GeSe2 (germanium diselenide), (110) film, about 7 Å thick, with S for the outermost Se / RPBE+D3 / work function φ 4.74 eV
CoP (cobalt monophosphide) (Pnma), (100) slab, 5.0 Å film / vdW-DF2 / work function φ 5.09 eV